When TlNiS (space group I4$_{1}$/a) is calculated with r²SCAN+rVV10, the shear modulus μ is 19 GPa and the Young modulus is 49 GPa.
When BaSi(PO$_{4}$)$_{2}$ (space group C2/m) is calculated with r²SCAN+rVV10, the shear modulus μ is 64 GPa and the Young modulus is 156 GPa.
We ran r²SCAN on TaMoN (space group P4/nmm) and found that its shear modulus μ is 183 GPa and its Young modulus is 462 GPa.
We ran r²SCAN on K$_{2}$Hf$_{3}$Se$_{6}$ (space group C2/m) and found that its shear modulus μ is 26 GPa and its Young modulus is 64 GPa.